| crystal | space group | case | method | remark | specific surface energy [J/m2] |
|---|---|---|---|---|---|
| SnPdAu2 (100) surface | I-4m2 | 6.1 Å thick film | HSE12s | doubtful: it includes the strain energy of another functional's geometry | 0.9 |
| RhHf3S6 (11-20) surface | R-3 | 9.1 Å thick film | r2SCAN | - | 0.7 |
| WZrO4 (110) surface | I4_1/amd | 3.5 Å thick film | r2SCAN+rVV10 | - | 1.1 |
| AlCsSe2 (110) surface | Ama2 | 13.8 Å thick film | PBEsol | - | 0.4 |
| Ga3InPAs3 (11-20) surface | R3m | 10.1 Å thick film | r2SCAN+D4 | - | 0.8 |
| MgCuSb | P63mc | (10-10) surface, 7.5 Å film | PET-OMat-S (machine-learned potential) | - | 0.8 |
| Mo2SiGe3 (010) surface | Cm | 4.9 Å thick film | PBEsol | - | 2.2 |
| GeSi6C (11-20) surface | R3m | 9.2 Å thick film | MS-PBEl | doubtful: it includes the strain energy of another functional's geometry | 1.3 |
| InMgBa4 (110) surface | P4/mmm | 9.0 Å thick film | PET-MAD-S 1.6 (machine-learned potential) | - | 0.4 |
| PdLaGeP (100) surface | P4/nmm | 8.3 Å thick film | r2SCAN+SOC | doubtful: it includes the strain energy of another functional's geometry | 1.2 |
| AlLiSe2 (110) surface | I-42d | 4.1 Å thick film | LDA | - | 0.4 |
| AlZn2Y4Mg (10-10) surface | R-3m | 7.3 Å thick film | PET-OMat-S (machine-learned potential) | - | 1.0 |